Simulation summary

compound	symmetry	functional	minimum optical phonon frequency ω_min at the Γ point (imaginary modes negative) [cm-1]
InPdTiZr	P4mm	PET-MAD-S 1.6 (machine-learned potential)	87.23
ZnMg4Ca2	R-3m	GGA-PBEsol	61.23